{"formula": "clean surface of InGaZnO4 in the amorphous phase", "case": "surface Zn atom (bonded to 3 O, and to N of the adsorbate; 1.1 Å below the adsorbate-free surface's top heavy atom) beside reacted ZrCp(NMe2)3 (split into C9H17N2Zr (on O and Zn) and C2H6N (on Ga)), coverage 0.86 per nm²", "xc": "PBEsol ΔSCF on r2SCAN+rVV10 geometries", "remark": "its lab check passed, but had no case like this; one small patch, and a learned potential made the glass; its calibration, in a metal, may not carry over; other products may be lower", "Zn 2p3/2 binding energy (referenced to the vacuum level of the adsorbate-free surface, calibrated to one measured line) [eV]": 1027.36}